Simulation summary

Crystal & Space group & Functional & Remark & Energy of mixing from Mg2HgZnTe4 and Mg2HgZnSe4 in the Pmm2 structure [meV/atom] \\
\hline
orthorhombic Mg2HgZnTeSe3 & Pmm2, #25 & r2SCAN+D3(BJ) & doubtful: it includes the strain energy of another functional's geometry & 14.71 \\